First-principles data

At the r²SCAN level, He on an interstitial site at the deformation-type I2 stacking fault on (0001) in ZnO (P6<sub>3</sub>mc) (charge 0) (remark: not checked against measurements) shows a minimum segregation energy over the fault sites (E<sub>seg</sub> < 0 when bound) of 0.276 eV and a minimum segregation energy among sites near the fault, negative if attractive of -0.001 eV.

At the PBEsol on rescaled r²SCAN geometries (VASP) level, interstitial Ni at the extrinsic stacking fault on (111) in Ge (Fd-3m) (charge 0) (remark: not checked against measurements) shows a minimum segregation energy over sites in or beside the fault (negative for attraction) of -0.159 eV.

At the PBEsol on r²SCAN geometries level, S on Pt's site at the intrinsic stacking fault on (111) in Pt (Fm-3m) (remark: not checked against measurements; a lower structure may be missing; may be too low, as whole planes slid) shows an E<sub>seg</sub> at the site nearest the fault plane, negative for binding of -0.588 eV.

At the rev-vdW-DF2 level, a substitutional Co atom in the top layer of Ta(110) (remark: this method missed its lab check on pure metals; a lower magnetic state may have been missed; reference state: a lower magnetic state may have been missed) shows a solute segregation energy (zero at the corresponding site 4.6 Å deep, negative where this site is more stable) of -0.18 eV.

At the PBEsol on r²SCAN geometries level, Cu on Sc's site at the superlattice intrinsic stacking fault on (111) in Al3Sc (Pm-3m) (with a shift of 1/3[-1-12]) (remark: not checked against measurements; a lower structure may be missing) shows an E<sub>seg</sub> at the site nearest the fault plane, negative for binding of -0.422 eV.

According to RPBE on r²SCAN geometries, substitutional Sc solute on the Re site at the (0001) deformation fault (I2) in Re (P6<sub>3</sub>/mmc) (remark: not checked against measurements) has an E<sub>seg</sub> at the site nearest the fault plane, negative for binding of -0.645 eV.

At the PBEsol on r²SCAN geometries level, Ga substituting for Nb at the (112) coherent twin boundary in Nb (Im-3m) (after sliding sideways from the ideal structure) (remark: not checked against measurements; the reference site may not be converged) shows an E<sub>seg</sub> at the site nearest the fault plane, negative for binding of -0.099 eV.

At the r²SCAN+rVV10 on rescaled rev-vdW-DF2 geometries level, Pt incorporated at one Si lattice site in the surface plane of CoSi(100) with mixed Co–Si termination (remark: the same calculation in rev-vdW-DF2 missed its lab check on pure metals; the slab may have a lower magnetic state) shows a solute segregation energy (zero at the corresponding site 4.4 Å deep, negative where this site is more stable) of -0.85 eV.

At the r²SCAN+rVV10 on rescaled rev-vdW-DF2 geometries level, Si-terminated hexagonal MoSi<sub>2</sub>(10-11) with one Mo atom 1.2 Å below the surface replaced by Cl (Cl relaxes off the site) (remark: the same calculation in rev-vdW-DF2 missed its lab check on pure metals; metastable, as the impurity lies lower away from the site; reference state: a host atom moved far off its site) shows a solute segregation energy (zero at the corresponding site 4.6 Å deep, negative where this site is more stable) of -4.24 eV.

According to RPBE on r²SCAN geometries, Rh substituting for Ti at the unstable stacking fault for 1/3[-12-10] slip on (10-10) in Ti (P6<sub>3</sub>/mmc) (remark: not checked against measurements) has an E<sub>seg</sub> at the site nearest the fault plane, negative for binding of -0.238 eV and a minimum segregation energy among sites near the fault, negative if attractive of -0.445 eV.

At the RPBE on rescaled r²SCAN geometries (VASP) level, Zr on Au's site at the intrinsic stacking fault on (111) in Au (Fm-3m) (remark: not checked against measurements) shows an E<sub>seg</sub> at the site nearest the fault plane, negative for binding of 0.034 eV and a minimum segregation energy among sites near the fault, negative if attractive of 0.002 eV.

According to rev-vdW-DF2, one P atom filling a single Nb vacancy 0.7 Å beneath the Si-terminated (10-12) facet of NbSi<sub>2</sub> (P relaxes off the site) (remark: this method missed its lab check on pure metals; reference state: metastable, as a structure with a displaced host atom lies lower) has a solute segregation energy (zero at the corresponding site 4.1 Å deep, negative where this site is more stable) of -2.00 eV.